Simulation summary

- initially bare amorphous HfO2, after replacing 7.5 O per nm² by 2 Cl each, 1.20 nm² cell: r2SCAN+rVV10 (remark: a rebuilt layer, which a real surface needn't reach; one patch of a glass that a learned potential made; the slab may be too thin) vacuum level shift relative to the unmodified surface, referenced to the electrostatic potential deep in the slab 2.04 eV
- silicon (100)-(2×1) with a single hydrogen on each dimer atom, after adsorbing 2.5 HF per square nanometre, 1.18 nm² cell: HSE06//r2SCAN+rVV10 (remark: a rebuilt layer, which a real surface needn't reach; r2SCAN+rVV10 missed its lab check on level shifts) vacuum level shift relative to the unmodified surface, referenced to the electrostatic potential deep in the slab 0.35 eV